r2SCAN meta-GGA predicts that an O atom (of a hydroxyl; neighbours Zn at 2.02 Å (which has 4 O), Ga at 2.16 Å (5 O), In at 2.32 Å (6 O); H at 0.991 Å; 0.99 Å from the defect) at interstitial H (charge +1; as a hydroxyl; nearest metals Zn at 2.4 Å, Zn at 2.5 Å, In at 2.6 Å, Ga at 2.9 Å and In at 3.0 Å) in a-InGaZnO4 obtained at a quenching rate of 3 K ps⁻¹ (remark: such values missed their lab check; a learned potential made the glass; includes a lasting rearrangement of the glass) has a ¹⁷O NMR quadrupolar coupling parameter C_Q of -4.50 MHz and an EFG asymmetry parameter η of 0.73.
ωB97X-D3(BJ) predicts that gaseous SnCl2(NMe2)⁻ (singlet, anion of: dichloro(dimethylamido)tin) has a ZPVE of 2.265 eV.